Calculated properties

compound  space group  case  method  result
AlB5N3As3  C2  on the lattice of AlB5N3P3  PBE+D3(BJ)  average nearest-neighbor distance 1.619 Å; mean first-shell distance ⟨R⟩ for the As site 1.981 Å
1T-ZrSe2  P-3m1  on the lattice of SnSe2  PBE+D3(BJ)  average nearest-neighbor distance 2.708 Å; average nearest-neighbor distance at the 6-coordinate Zr site 2.708 Å
Co₂CrSb₂Ti  R3m  +1.5% [112̄0] uniaxial strain, lateral dimensions fixed  GGA-PBEsol  average nearest-neighbor distance 2.478 Å; shortest Cr nearest-neighbour distance 2.474 Å; longest Cr–neighbour distance in the first coordination sphere 2.551 Å
SSeW  -  sheet  GGA-PBE  average nearest-neighbor distance 2.460 Å; z_max − z_min of the atomic positions 3.393 Å; lattice parameter a 3.252 Å; b-axis length 5.624 Å; average nearest-neighbor distance at the 6-coordinate W site 2.484 Å